We ran r2SCAN meta-GGA on the point defect Au_In in cubic ordered In₀.₂₅Al₀.₇₅P (P4̄3m, #215) (alloy with ordered site occupancies) and found that its net atomic charge of Au from Bader analysis, defect charge state +1 is -0.10 e, its net atomic charge of Au from Bader analysis, defect charge state -1 is -0.18 e and its net atomic charge of Au from Bader analysis, defect charge state -2 is -0.25 e.